First-principles data

Crystal; Space group; Functional; Remark; Energy of mixing from RbKCa2Sb2 and RbKSr2Sb2 in the P4mm structure [meV/atom]
ordered Rb0.5K0.5Sr0.25Ca0.75Sb; Fmm2; r²SCAN+D3(BJ); doubtful: it includes the strain energy of another functional's geometry; 4.913